DFT results

Mo(110) (clean surface), AlCl3 adsorbed, 1.12 nm² of surface per supercell
functional: r2SCAN+rVV10
closest Al···Mo contact, Al of the molecule to Mo of the surface: 2.58 Å
closest Cl···Mo contact, Cl of the molecule to Mo of the surface: 2.59 Å
Δd_max(Al–Cl)/d_0 upon adsorption: 19 %
net Bader charge on the adsorbed molecule: -0.57 e